Crystal, Symmetry, Case, Functional, Calculated band-gap energy [eV]
(101)-oriented W₃Nb₂Ta surface, "P4/mmm, No. 123", 12.2 Å film, DFT-HSE06, 0.00